Simulation summary

Crystal & System & Functional & Remark & Average distance between the defect F atom and 3 neighboring Ga atoms [Å] & net integrated spin magnetization [μB] \\
\hline
GaN & F interstitial (F_i), trigonal C_3v center, charge q = -1 & r²SCAN & further local modes may be missing & 1.979 & 0 \\